1. RbClO3 in R3m: DFT-r2SCAN conduction-band effective mass 1.40 m_e
2. Ti2NbO6 (titanium niobium oxide) in P-31m: r²SCAN+U conduction-band effective mass 1.30 m_e
3. B5H11 in P21/c: r²SCAN+rVV10 conduction-band effective mass 3.40 m_e
4. Al2PbGeO6 in C2/c: DFT-r2SCAN conduction-band effective mass 1.40 m_e
5. ordered Ba1.5Sr0.5NF in Cm: DFT-r2SCAN conduction-band effective mass 0.62 m_e
6. Sr2BiAuO6 in C2/m: DFT-r2SCAN conduction-band effective mass 1.90 m_e
7. C30H44P2PtS2 in P-1: r²SCAN+rVV10 conduction-band effective mass 4.60 m_e
8. C18H15N3O in P2_1: r²SCAN+rVV10 conduction-band effective mass 6.30 m_e
9. NpO6S in P2_1/c: DFT-r2SCAN conduction-band effective mass 49.00 m_e
10. InAlMoO6 in P42nm: DFT-r2SCAN conduction-band effective mass 1.20 m_e
11. Cs2K2RuO4 in C2/m: DFT-r2SCAN conduction-band effective mass 8.00 m_e
12. Ca4Bi2Te (calcium bismuth telluride) in I-42d: r²SCAN+rVV10 conduction-band effective mass 1.50 m_e
13. intermetallic MoFeSn in F-43m: DFT-r2SCAN conduction-band effective mass 0.17 m_e
14. FrSH in I4/m: r²SCAN+rVV10 conduction-band effective mass 0.31 m_e
15. Mg2CrTaN4 (magnesium chromium tantalum nitride) in P2/m: DFT-r2SCAN conduction-band effective mass 0.50 m_e
16. ZrBaSi3O9 in P-6c2: DFT-r2SCAN conduction-band effective mass 2.10 m_e